DFT results

stepped Nb(110) surface with a single Al adatom at a close-packed step / r²SCAN+rVV10 (remark: this method missed its lab check on barriers; the program warned about an electronic state; the slab's magnetism may be an artefact) / hopping barrier on the upper terrace: 0.262 eV / barrier for descending the step by a hop, from its upper edge: 0.975 eV / Ehrlich-Schwoebel barrier by a hop (descent saddle less terrace saddle): 0.683 eV / barrier for descending the step by exchange, from its upper edge: 0.318 eV / Ehrlich-Schwoebel barrier by exchange (descent saddle less terrace saddle): 0.025 eV
stepped Pt(100) surface with a single Mo adatom at a close-packed step / r²SCAN+rVV10 (remark: this method missed its lab check on barriers; the adatom is metastable, as it's lower once it enters or rearranges the surface; it may sink or react before it hops; functionals disagree on its spin) / hopping barrier on the upper terrace: 1.708 eV / hopping barrier along the step's foot: 1.095 eV / barrier for descending the step by a hop, from its upper edge: 1.722 eV / Ehrlich-Schwoebel barrier by a hop (descent saddle less terrace saddle): 0.321 eV / Ehrlich-Schwoebel barrier by exchange (descent saddle less terrace saddle): -1.143 eV
stepped Ni(100) surface with a single Zn adatom at a close-packed step / r²SCAN+rVV10 (remark: this method missed its lab check on barriers) / hopping barrier on the upper terrace: 0.499 eV / hopping barrier along the step's foot: 0.375 eV / barrier for descending the step by a hop, from its upper edge: 0.747 eV / Ehrlich-Schwoebel barrier by a hop (descent saddle less terrace saddle): 0.405 eV / barrier for descending the step by exchange, from its upper edge: 0.971 eV / Ehrlich-Schwoebel barrier by exchange (descent saddle less terrace saddle): 0.628 eV
stepped Ir(100) surface with a single Mg adatom at a close-packed step / RPBE (remark: the same calculation in r2SCAN+rVV10 missed its lab check on barriers) / hopping barrier on the upper terrace: 0.593 eV / hopping barrier along the step's foot: 0.399 eV / barrier for descending the step by a hop, from its upper edge: 0.900 eV / Ehrlich-Schwoebel barrier by a hop (descent saddle less terrace saddle): 0.359 eV